DFT results

formula & space group & case & method & shortest interatomic distance d(Ta–N) at the highest stress for pairs that were neighbours before straining [Å] & d_max(Ta–N) at peak stress over pairs that are neighbors at zero strain [Å] \\
\hline
N1 Ta1 & No. 187 & WC prototype, fully relaxed shear in the (11-22)[-1-123] slip system & r2SCAN & 2.14 & 2.42 \\